According to HSE06+D3, LuO12Sb5Te (space group No. 1) has an energy of mixing from Sb6TeO12 and Lu6TeO12 in the R-3 structure of 31.18 meV/atom.